Computed values

[GFN1-xTB (tight binding)] ordered Si₀.₂₅Ge₀.₇₅ (No. 156), biaxially strained by +1.5% in the (0001) plane (remark: doubtful: the gap is so narrow that the bands may be crossed or inverted): calculated bandgap energy = 0.03 eV
[GFN1-xTB (tight binding)] Ag₂CdBr₂I₂ (No. 1): harmonic average of the effective mass of holes over crystal directions = 0.929 m_e, Hill-averaged shear modulus GH = 5.10 GPa, isotropic Young's modulus in the Voigt–Reuss–Hill (VRH) scheme = 13.45 GPa, polycrystalline Poisson's ratio ν (Hill average) = 0.319, longitudinal sound speed in the polycrystalline material = 1.955 km/s
[PBEsol] CsCaI3 (Cmcm): formation enthalpy = -1.80 eV per atom
[PBEsol] Ta₂Re₇ (No. 164): min. optical phonon freq. at Γ (imag. as negative) = 75.46 cm⁻¹
[PET-MAD-S 1.6 (machine-learned potential)] ZrPo (No. 194), uniaxial strain ∥ [1-100]: +1% (remark: without LO-TO splitting): ω_max(Γ) = 165 cm⁻¹
[PBEsol] ordered MgSnP₀.₅As₁.₅ (No. 9): energy relative to the C2 ordering = 32.98 meV atom⁻¹
[HSE06] Mg₂HfGa (No. 123): mean atomic volume = 19.2 A^3/atom
[r2SCAN] ordered Hf₀.₅Ti₀.₅Rh₃ (No. 123), biaxially strained by -1.2% in the (001) plane: density of states N(E) averaged over approximately EF ± 0.2 eV = 0.843 states/eV per atom, E(ε) − E(0) = 5.045 meV atom⁻¹, avg. in-plane stress (+ = tension) = -4.629 GPa